HfZnN2 (R-3m, rhombohedral)
functional: PET-MAD-S 1.6 (machine-learned potential)
K0: 208 GPa

V2GaInAs4 (Amm2, orthorhombic)
functional: MACE-MPA-0 (machine-learned potential)
K0: 30 GPa